First-principles data

## BaTa2As2O11 (R-3m), +4.5% shear strain between [1-100] and [11-20]
r2SCAN results
computed smallest valence-to-conduction band gap at the same k-point: 3.191 eV

## LuTaO4 (Cmc2_1), +3% uniaxial strain along [001], other dimensions held
r2SCAN results
electron effective mass: 1.62 m₀

## V3SnC (Cmcm)
PET-OMAD-S (machine-learned potential) results
Hill shear modulus: 68.97 GPa
E_VRH: 180.0 GPa
Poisson's ratio from the Hill-averaged bulk and shear moduli: 0.305
polycrystalline longitudinal sound velocity: 5.888 km/s
isotropic aggregate VS: 3.120 km/s
θD from elastic constants: 438.3 K

## Ga4NPAs2 (C2)
r2SCAN results
mean atomic volume: 19 Å3/atom